DFT results

m-HfO2, Mn incorporated on the Hf sublattice, most favourable atomic arrangement for each defect charge by hybrid DFT (HSE06) (remark: the supercell may bias an open shell's anisotropy; not checked against measurements) → lowest eigenvalue of the elastic dipole tensor in charge state 0 (positive for lattice expansion) -17.0 eV, P2 (q = 0), elastic dipole tensor eigenvalue with P1 ≤ P2 ≤ P3 (positive for expansion) -7.1 eV, elastic dipole tensor, max. principal value (q = 0, > 0 for expansion) -1.4 eV
bare Ru(0001) slab, tricarbonyl(trimethylenemethane)ruthenium adsorbed on a full inhibitor layer of 1-hexyne (bound by BuCCH → C6H9* + ½ H2; 6.3 per nm²), 1.57 nm² supercell by rev-vdW-DF2//r2SCAN+rVV10 (remark: not checked against measurements) → adsorption energy of the intact molecule, negative when bound -0.31 eV
gaseous Ga(C11H24NOS)3 (C11H24NOS has SMILES CCN(CC)CC([O-])CSC(C)(C)C), from the crystal with space group P-1, 2 formula units per primitive cell by rev-vdW-DF2 → total dipole moment 0.46 D, average length of the Ga–O bonds 1.868 Å, average length of the Ga–N bonds 2.215 Å
gas-phase dissociative electron attachment e⁻ + GaCl(OiPr) → GaCl⁻ + OiPr by B2GP-PLYP-D3(BJ)//ωB97X-D3(BJ) (remark: not checked against measurements) → thermodynamic threshold energy at 0 K 1.48 eV
isolated neutral He–Tc atom pair, classical trajectories on the repulsive branch of the lowest potential curve found, at the stated c.m. energy by scalar-relativistic Hartree-Fock (remark: not checked against measurements) → σMT(E = 100 eV) 1.59 Å², σMT(E = 300 eV) 0.808 Å², σMT(E = 1000 eV) 0.329 Å², σMT(E = 3000 eV) 0.115 Å²
loss of one H atom from adsorbed CH3NC to the Co(0001) surface, leaving CH2NC* and H* by optB88-vdW//rev-vdW-DF2 (remark: not checked against measurements) → ΔE of reaction with adsorbates at infinite separation 0.39 eV
Pt in Fm-3m, cubic, pure shear stress on the (001) plane in the [110] direction by DFT (r2SCAN) (remark: a lower, probably false magnetic state was set aside; past the first instability in r2SCAN) → elastic strain energy per atom at a shear strain of 7% 11.1 meV atom⁻¹, elastic strain energy per atom at a shear strain of 10.5% 22.5 meV atom⁻¹, elastic strain energy per atom at a shear strain of 11.4% 25.6 meV atom⁻¹, elastic strain energy per atom at a shear strain of 12.2% 28.9 meV atom⁻¹, elastic strain energy per atom at a shear strain of 14% 35.6 meV atom⁻¹, elastic strain energy per atom at a shear strain of 15.8% 42.2 meV atom⁻¹
a-Si2N2O, reaction Si-O + HBr → Si-Br + H-O of one molecule with one Si-O bond, attacked Si centre linked to 3 O and 1 N, at one 1.63 Å bond selected for a low-lying TS and product, leaving O shared by 2 Si at an angle of 120° by r2SCAN+rVV10 (remark: a learned potential made the glass; rough, as the saddle's unstable mode wasn't resolved; the attacked bond doesn't fully break) → ZPE correction to the TS energy (relative to the gas-phase molecule and the empty glass) 0.05 eV
Mo in Im-3m, cubic, W replacing Mo at a ⟨100⟩ dislocation of edge character, dislocation with b = ⟨100⟩ lying along ⟨011⟩ in the (011) slip plane, defect–image distance 8.9 Å along the line by DFT (PBEsol) → W nearest-neighbour distance at the dislocation core 2.57 Å, q_Löwdin(W) at the dislocation core 0.14 e, distance from the dislocation core center to the most stable site 4.2 Å, percentage excess in Voronoi volume at its preferred site in the pristine core 4.1 %
pre-reaction complex for the gas-phase abstraction reaction TiCl4 + CH3 → TiCl3 + CH3Cl, in the doublet electronic state by ωB97X-D3(BJ) → Ti–Cl distance (bond broken in the reaction) 2.17 Å, Mayer bond order of the Ti–Cl bond broken in the reaction 1.17, distance between the C and Cl atoms that become bonded in the reaction 3.20 Å, C-Cl Mayer bond order (bond formed by the reaction) 0.00
one F atom replacing one O atom in amorphous In-Zn oxide (In:Zn atomic ratio 1:5), on a fourfold-coordinated O site with Zn (2.02, 2.04, 2.05 Å) and In (2.30 Å) neighbors in the pristine host by DD-PBE0 (remark: a learned potential made the glass; not checked against measurements; one site in one model) → reaction energy ΔE for V_O (charge 0) + ½F2 → filled site (charge +1) with EF at the conduction band minimum (negative if favourable) -4.46 eV, reaction energy ΔE for V_O (charge +2) + ½F2 → filled site (charge +1) with EF at the conduction band minimum (negative if favourable) -4.90 eV
amorphous In-Ga oxide (In:Ga = 3:1), O atom (bonded to 4 In; 2.74 Å from the defect) at interstitial H (charge -1; as a hydroxyl; nearest metals In at 2.6 Å, In at 2.6 Å, In at 3.2 Å, Ga at 3.2 Å and In at 3.3 Å) by DFT (r2SCAN) (remark: not checked against measurements; a learned potential made the glass; it may ionize in a larger cell; metals trap two of the electrons, and in HSE06 such forms are almost never as stable as charge +1; without the cell's charged background, about 0.2 eV higher per unit of positive charge; with the core hole its sign may differ) → initial-state O 1s binding energy relative to the average for oxygen in the defect-free film -0.26 eV, change in the atom's initial-state O 1s binding energy on introducing the defect -0.20 eV